| crystal | symmetry | case | theory | result |
|---|---|---|---|---|
| IrCo4Ni | #5 | - | DFT (PBEsol) | a-axis length 4.329 Å; lattice constant b 7.497 Å; cell parameter along the c axis 4.340 Å; ρ 12.15 g/cm³; mean nearest-neighbour distance 2.476 Å; cell angle beta (conventional cell) 109.2 ° |
| Co2NiCuAl2In2 | #6 | 2/2 SL | HSE06 hybrid DFT | net magnetization 0.3 μB/atom |
| YGe3 | Cmcm | - | TASK | electronic density of states near the Fermi level (within about 0.4 eV) 0.271 states/eV per atom |
| Cu2ScAlO4 | #166 | 1/1 SL | DFT (PBEsol) | mean atomic volume 11 Å3/atom |